formula  symmetry  system  method  surface energy σ [J m-2]
SrTi(AsO4)2  #12  (201)-oriented surface  r²SCAN  0.72
Zr3PdC  #63  (001)-oriented surface  r²SCAN  1.97
Ta2Fe3Ge  #194  (11-21)-oriented surface  r²SCAN  2.60
ZnIn2SnSb4  I-42m  (101) surface  r2SCAN+rVV10  0.72